First-principles data

With DFT-LDA, we obtain for Al₂Ga₂AsSb₃ (No. 8) a formation energy of -0.21 eV/atom. Calculations on InGa₂B₂Bi₅ (No. 160) with DFT (PBEsol) yield a formation energy of 0.50 eV/atom. Calculations on HfSn2GeO8 (Immm) with r2SCAN meta-GGA yield a formation energy of -2.27 eV/atom. With DFT (PBEsol), we obtain for GaCuSTe (No. 24) a formation energy of -0.37 eV/atom.